crystal	case	functional	remark	out-of-plane polarization in the film's middle as a share of the bulk's [%]
a shorted capacitor of polar (Pca21) Hf0.5Zr0.5O2 (001) between N-ended TiN(111) electrodes	6 cation planes thick, ordered alloy, rock-salt TiN strained to fit the film, abrupt single-domain model, polarization counted from cubic fluorite	r²SCAN+rVV10	not checked against measurements; rough, as the film has no bulk-like middle; an electrode reconstructed	130
short-circuited Pt/o-Hf0.5Zr0.5O2/Pt heterostructure (polar Pca2_1 phase, all layers (111)-oriented)	6 cation planes thick, ordered alloy, fcc Pt strained to fit the film, abrupt single-domain model, polarization counted from cubic fluorite, with 1/2 O removed for each outermost cation at its top interface, polarized away from the top interface	r²SCAN+rVV10	not checked against measurements	104
wurtzite-phase Al0.67Sc0.33N(0001) layer between two molybdenum (110) contacts held at the same potential	8 cation planes thick, ordered alloy with zigzag chains of the rarer cation, bcc Mo strained to fit the film, single domain, with Ti in place of the metal of the electrode's first plane at its top interface, polarized away from the top interface	r²SCAN+rVV10	not checked against measurements	105
TaN/o-Hf0.5Zr0.5O2/TaN stack in short circuit ((001)-oriented Pca2_1 film, Ta-terminated (111) electrodes)	8 cation planes thick, ordered alloy, rock-salt TaN strained to fit the film, abrupt single-domain model, polarization counted from cubic fluorite, with 1/2 O removed and 1/2 F added for each outermost cation at its top interface, polarized toward the top interface	r²SCAN+rVV10	not checked against measurements; an electrode reconstructed	112
W/o-ZrO2/W stack in short circuit ((001)-oriented Pca2_1 film, (110)-oriented metal)	8 cation planes thick, bcc W strained to fit the film, abrupt single-domain model, polarization counted from cubic fluorite, with 1 O added for each outermost cation at its top interface, polarized away from the top interface	r²SCAN+rVV10	not checked against measurements	99
a shorted capacitor of wurtzite Al0.86B0.14N (0001) between Si-ended NiSi2(111) electrodes	8 cation planes thick, ordered alloy with zigzag chains of the rarer cation, fluorite-type NiSi2 strained to fit the film, abrupt single-domain model	r²SCAN+rVV10	not checked against measurements; the electrode is strained by up to 5.8%; an electrode reconstructed	102
a shorted capacitor of polar (Pca21) Hf0.5Zr0.5O2 (001) between RuAl(110) electrodes	8 cation planes thick, ordered alloy, CsCl-type RuAl strained to fit the film, abrupt single-domain model, polarization counted from cubic fluorite, with 1 O removed for each outermost cation at its top interface, polarized toward the top interface	r²SCAN+rVV10	not checked against measurements	78
a shorted capacitor of tetragonal (P4mm) PbZr0.5Ti0.5O3 (001) between Ni(001) electrodes	16 cation planes thick, ending in (Zr,Ti)O2 below and PbO above, ordered alloy, fcc Ni strained to fit the film, single domain, polarized toward the top interface	r²SCAN+rVV10	not checked against measurements	97